DFT results

1. H2O adsorbed on α-cristobalite SiO2(101) with 4.9 NH2 per nm², coverage 0.61 per nm², intact: HSE06-D3//r²SCAN+rVV10 (remark: not checked against measurements; the surface is metastable, as it has a lower form) Ead (negative values indicate attraction to the surface) -0.53 eV
2. ZrCl4 bound to hydroxylated monoclinic HfO2(-111), areal OH densities: terminal 2.3/nm², bridging 2.3/nm², associative (non-dissociative) adsorption at 0.76 nm⁻²: RPA@PBEsol//r²SCAN+rVV10 (remark: not checked against measurements; at best metastable, as a reacted form is lower in r2SCAN+rVV10; a bond of the surface opens) Ead (negative values indicate attraction to the surface) -2.78 eV
3. Hdmpd adsorbed on Ru(10-15), Hdmpd: 2,4-dimethyl-1,3-pentadiene: rev-vdW-DF2 (remark: this method missed its lab check) adsorption energy, with more negative values meaning stronger binding -3.23 eV, formation energy referenced to gas-phase CH4 and H2 3.17 eV
4. AlMe3 adsorbed on a free monolayer of MoS2, associative (non-dissociative) adsorption at 0.72 nm⁻²: rev-vdW-DF2//r²SCAN+rVV10 (remark: not checked against measurements; counts from the monomer, though the vapour can be largely dimers) Ead (negative values indicate attraction to the surface) -0.51 eV
5. Co(CO)3(NO) adsorbed on silicon (100)-(2×1) with one OH and one H on every dimer, the OH groups lined up on the same side of the row, associative (non-dissociative) adsorption at 0.85 nm⁻²: ωB97M-V//r²SCAN+rVV10 (remark: not checked against measurements; at best metastable, as a reacted form is lower in r2SCAN+rVV10) Ead (negative values indicate attraction to the surface) -0.40 eV
6. SiCl4 adsorbed on amorphous Al2O3 with 7.2 F per nm², coverage 0.90 per nm², intact: ωB97M-V//r²SCAN+rVV10 (remark: not checked against measurements; one small patch, and a learned potential made the glass; the surface is metastable, as it has a lower form) Ead (negative values indicate attraction to the surface) -0.66 eV
7. WCl5 on hydroxyl-covered wurtzite ZnO (10-10) with μ1-OH, bridging OH and H2O densities of 3.0, 3.0 and 3.0 nm⁻², respectively, associative (non-dissociative) adsorption at 0.75 nm⁻²: RPBE-D3//r²SCAN+rVV10 (remark: not checked against measurements; a bond of the surface opens) Ead (negative values indicate attraction to the surface) -2.65 eV
8. SiH4 on β-Si3N4(0001) terminated by 6.0 Si-H plus 6.0 NH per nm², associative (non-dissociative) adsorption at 0.67 nm⁻²: r²SCAN+rVV10 (remark: not checked against measurements) Ead (negative values indicate attraction to the surface) -0.22 eV
9. Mo(CH2CHCH2)Cp(CO)2 adsorbed on Mo(321): optB88-vdW//rev-vdW-DF2 (remark: the same calculation in rev-vdW-DF2 missed its lab check; some starts fell apart, so it may be short-lived) adsorption energy, with more negative values meaning stronger binding -5.18 eV, reaction energy to form it from solid molybdenum and gaseous CH4, H2O and H2 7.04 eV
10. CO on clean anatase TiO2(101), associative (non-dissociative) adsorption at 0.86 nm⁻²: HSE06-D3//r²SCAN+rVV10 Ead (negative values indicate attraction to the surface) -0.49 eV
11. atomic F adsorbed on fluorinated monoclinic ZrO2(-111), with 18.0 F per nm², θ = 0.75 nm⁻²: r²SCAN+rVV10 (remark: not checked against measurements; the surface is metastable, as it has a lower form; a bond of the surface opens) Ead (negative values indicate attraction to the surface) -1.83 eV, adsorption energy using one-half the total energy of free F2 as the zero -0.97 eV
12. AlEt3 adsorbed on a free monolayer of WSe2, coverage 0.66 per nm², intact: HSE06-D3//r²SCAN+rVV10 (remark: not checked against measurements; counts from the monomer, though the vapour can be largely dimers) Ead (negative values indicate attraction to the surface) -1.15 eV
13. Ti(C6H6)2* on γ-TiAl(110) with Al termination: RPBE//rev-vdW-DF2 (remark: the same calculation in rev-vdW-DF2 missed its lab check) adsorption energy, with more negative values meaning stronger binding 0.14 eV, formation energy with Ti(s), CH4(g) and H2(g) as reference states 14.59 eV
14. AlEt3 adsorbed on Si0.5Ge0.5(100), with OH on each dimer's Si and H on its Ge, on alternate sides of the row, associative (non-dissociative) adsorption at 0.82 nm⁻²: rev-vdW-DF2//r²SCAN+rVV10 (remark: not checked against measurements; one random arrangement of the alloy; counts from the monomer, though the vapour can be largely dimers; at best metastable, as a reacted form is lower in r2SCAN+rVV10) Ead (negative values indicate attraction to the surface) -1.34 eV